DFT results

compound  system  theory  remark  result
Si(001) 2×1 surface, H-terminated away from the reaction site, with one Sb atom immediately beneath the site  reaction Cl* + H* → HCl(g) (recombinative desorption) at neighbouring atoms of two dimers in one row (Si-Cl and Si-H), 2.36 nm² cell  transition-state theory on r2SCAN+rVV10  this method missed its lab check on barriers; the products lie above the transition state  log10 of k in 1/s for the activated step at a temperature of 400 °C -0.7; log10 of k in 1/s for the activated step at a temperature of 600 °C 2.6; log10 of k in 1/s for the activated step at a temperature of 800 °C 4.6; log10 of k in 1/s for the activated step at a temperature of 1000 °C 6.1
wz-AlN:Zn,Zr with 12.5% Zn and 12.5% Zr as percentages of all cation sites  stress-free, one quasi-random Al36Zn6Zr6N48 cell  r2SCAN+rVV10  this method missed its lab check  ε∞,⊥ 4.96; out-of-plane optical dielectric constant (parallel to c) 5.21
hydrogenated amorphous silicon carbonitride (SiCN:H) with 21% H (modelled as Si46N32C26H28)  one NO molecule, at one cell's lowest site, centred 2.27 Å from the nearest atom of the undisturbed glass, closest contact N to H 2.18 Å  r2SCAN on r2SCAN+rVV10 geometries  not checked against measurements; the glass is a bond-switching model; the search can miss sites where the gas takes an electron or reacts; for the intact gas, which may also react with the glass; the gas is partly an ion, which semilocal DFT favours; another electronic state may be lower  incorporation energy E_inc (free-gas reference, negative means bound) -0.28 eV
MoF6/HCHO process for Mo, MoF6(g) + 3 HCHO(g) → Mo(s) + 3 CO(g) + 6 HF(g)  -  r2SCAN+rVV10//rev-vdW-DF2  this method missed its lab check, putting depositions too far uphill  ΔE_rxn (electronic) 2.92 eV; Gibbs free energy of reaction at 200 °C and 1 bar partial pressure of each gas -0.58 eV; Gibbs free energy of reaction at 300 °C and 1 bar partial pressure of each gas -1.28 eV; Gibbs free energy of reaction at 400 °C and 1 bar partial pressure of each gas -1.98 eV
amorphous In-Ga-Zn-O (In:Ga:Zn = 1:1:4)  Zn atom (with a share of the trapped electrons; neighbours O at 1.98, 2.01 and 2.09 Å; nearest metal Zn at 2.57 Å; 4.43 Å from the defect) at interstitial H (charge -1; as a hydroxyl; nearest metals Zn at 2.5 Å, Zn at 2.5 Å, Zn at 2.5 Å, Zn at 2.6 Å and Zn at 3.1 Å)  HSE06 ΔSCF on r2SCAN geometries  not checked against measurements; a learned potential made the glass; metals trap two of the electrons, and in HSE06 such forms are almost never as stable as charge +1; without the cell's charged background, about 0.2 eV higher per unit of positive charge  Zn 2p core-level shift (CLS) from the mean Zn binding energy in the pristine film -0.01 eV
Si3H8* → SiH3SiHSiH3* + H* on O-precovered, Si-terminated tetragonal MoSi2(112) (12.1 O/nm²)  1.24 nm² cell  harmonic transition-state theory on rev-vdW-DF2  this method missed its lab check on clean surfaces' barriers; the layer has a lower arrangement that the search missed; the surface itself rearranges; may include a further rebuilding of the surface  decadic logarithm of the reactive sticking coefficient at 300 °C in the absence of blocking by the layer -8.9
a-Al2O3 on a-In3GaZn2O8  model's only O atom bonded to two In, one Al and one Zn in the amorphous In3GaZn2O8 in a stack  PBEsol on HSE06 geometries  atoms' shifts narrowly missed their lab check; one small model of the interface  O 1s ΔBE (initial state) vs. the a-In3GaZn2O8 interior average -0.12 eV
gaseous LiMe  name: methyllithium  CCSD(T)//ωB97X-D3(BJ)  not checked against measurements  ionization energy without geometry relaxation 7.48 eV; adiabatic ionisation energy 6.80 eV; vertical electron affinity 0.30 eV